Computed values

[PBEsol] BaGa2H2 in P-3m1: density of states within about 0.2 eV of the Fermi level = 0.053 states/eV per atom
[BEEF-vdW] W2IrNi in #25, -3% [100] uniaxial strain: density of states within about 0.2 eV of the Fermi level = 0.689 states/eV per atom, mean Fermi velocity = 4.099 10⁵ m/s, energy relative to the unstrained cell = 19.85 meV/atom, uniaxial stress, positive in tension = -15.11 GPa
[r2SCAN] TiPt2 in #63: density of states within about 0.2 eV of the Fermi level = 0.789 states/eV per atom, shear modulus (Hill average) = 37.60 GPa, Young's modulus (Hill average) = 106.7 GPa, Poisson's ratio (Hill average) = 0.419, longitudinal speed of sound in a polycrystal = 4.138 km/s, transverse speed of sound in a polycrystal = 1.547 km/s
[rVV10] Hf2CrMn2Fe in C2/m (remark: doubtful): density of states within about 0.2 eV of the Fermi level = 0.855 states/eV per atom, spin polarisation near the Fermi level = 17.57 %, largest spin moment on one atom = 1.575 μB
[vdW-DF3-opt2] VCr3B2 in Fmm2, +1.6% uniaxial strain along [001]: density of states within about 0.2 eV of the Fermi level = 0.825 states/eV per atom, energy relative to the unstrained cell = 3.198 meV/atom, uniaxial stress, positive in tension = 6.752 GPa
[HSE06] VMnAl in #107: density of states within about 0.2 eV of the Fermi level = 0.604 states/eV per atom, mean Fermi velocity = 3.960 10⁵ m/s
[rVV10] V2CP2 in #12: density of states within about 0.2 eV of the Fermi level = 0.430 states/eV per atom
[HSE12s] TaWNb4 in #65: density of states within about 0.2 eV of the Fermi level = 1.010 states/eV per atom
[HISS] Ti2TaS5Se in #156, 3 GPa: density of states within about 0.2 eV of the Fermi level = 0.231 states/eV per atom
[HSE06] Mg3Y2Sc in #123: density of states within about 0.2 eV of the Fermi level = 0.928 states/eV per atom
[rMS-RPBEl] LaAg2Al3 in #191, with the lattice vectors of LaPd2Al3: density of states within about 0.2 eV of the Fermi level = 0.270 states/eV per atom
[LDA] Y4Au3Li in #123, +1.2% (001) biaxial strain: density of states within about 0.2 eV of the Fermi level = 0.737 states/eV per atom, energy relative to the unstrained cell = 2.487 meV/atom, mean in-plane stress, positive in tension = 1.490 GPa
[rSCAN] NiSn in #194: density of states within about 0.2 eV of the Fermi level = 0.500 states/eV per atom, mean Fermi velocity = 7.251 10⁵ m/s
[HSE06] La2PtSe in R-3m: density of states within about 0.2 eV of the Fermi level = 0.467 states/eV per atom, mean Fermi velocity = 2.793 10⁵ m/s, shear modulus (Hill average) = 21.31 GPa, Young's modulus (Hill average) = 57.82 GPa, elastic constant C11 = 101.2 GPa, elastic constant C12 = 44.69 GPa
[LDA] TiTa2CN2 in P-3m1: density of states within about 0.2 eV of the Fermi level = 0.435 states/eV per atom
[vdW-DF2] Sr2Ag3In in #8, 2 GPa: density of states within about 0.2 eV of the Fermi level = 0.619 states/eV per atom
[vdW-DF3-opt1] TaNbSi in #69: density of states within about 0.2 eV of the Fermi level = 0.639 states/eV per atom
[HSE06] CsCl-type RuSi in Pm-3m, -1.2% uniaxial strain along [111]: density of states within about 0.2 eV of the Fermi level = 0.126 states/eV per atom, energy relative to the unstrained cell = 1.351 meV/atom, uniaxial stress, positive in tension = -3.038 GPa
[MS2] trigonal BaSi2 in P-3m1, at 2 GPa: density of states within about 0.2 eV of the Fermi level = 0.278 states/eV per atom
[r²SCAN+D3(BJ)-ATM+SOC] TiPdZnIn in #216: density of states within about 0.2 eV of the Fermi level = 0.496 states/eV per atom, mean Fermi velocity = 4.121 10⁵ m/s
[optB88-vdW] PdNiCuIn in #119: density of states within about 0.2 eV of the Fermi level = 0.323 states/eV per atom, mean Fermi velocity = 7.865 10⁵ m/s
[HSE06] Ca2PdNiZn in #44, +3% biaxial strain parallel to (001), zero out-of-plane strain: density of states within about 0.2 eV of the Fermi level = 0.362 states/eV per atom, energy relative to the unstrained cell = 14.56 meV/atom, mean in-plane stress, positive in tension = 3.492 GPa
[PBEsol] TiAg3 in #194, +1% (0001) biaxial strain: density of states within about 0.2 eV of the Fermi level = 1.046 states/eV per atom, spin polarisation near the Fermi level = 22.17 %, largest spin moment on one atom = 0.683 μB, energy relative to the unstrained cell = 2.065 meV/atom, mean in-plane stress, positive in tension = 1.998 GPa
[rVV10] 2H-tantalum(IV) selenide, +1.6% [1-100] uniaxial strain: density of states within about 0.2 eV of the Fermi level = 0.871 states/eV per atom, energy relative to the unstrained cell = 2.249 meV/atom, uniaxial stress, positive in tension = 1.977 GPa
[r2SCAN] TaPt3 in #221: density of states within about 0.2 eV of the Fermi level = 1.218 states/eV per atom, mean Fermi velocity = 2.633 10⁵ m/s, Drude plasma energy (mean over directions) = 4.345 eV, resistivity times mean free path, ρλ (mean over directions) = 8.345 10⁻¹⁶ Ω m²
[rVV10] Fe2CoPt2Ni in #99: density of states within about 0.2 eV of the Fermi level = 1.059 states/eV per atom, spin polarisation near the Fermi level = -65.63 %, largest spin moment on one atom = 2.821 μB
[HSE06] La2YCd in #123 (remark: doubtful): density of states within about 0.2 eV of the Fermi level = 1.113 states/eV per atom
[LDA] V4SnB2Se in #187: density of states within about 0.2 eV of the Fermi level = 0.592 states/eV per atom
[PBEsol+SOC] CoNi3Ag2 in #10: density of states within about 0.2 eV of the Fermi level = 1.252 states/eV per atom, largest spin moment on one atom = 1.823 μB, largest orbital moment on one atom, in size = 0.102 μB
[LDA] Ag2ZnGeTe4 in #121: density of states within about 0.2 eV of the Fermi level = 0.135 states/eV per atom
[HSE06] YMn2GeSi in #107: density of states within about 0.2 eV of the Fermi level = 0.239 states/eV per atom, spin polarisation near the Fermi level = -29.22 %, largest spin moment on one atom = 3.996 μB
[HSE06] CdY2Ag in #123, +2.4% (001) biaxial strain: density of states within about 0.2 eV of the Fermi level = 0.568 states/eV per atom, mean Fermi velocity = 5.529 10⁵ m/s, mean in-plane stress, positive in tension = 2.834 GPa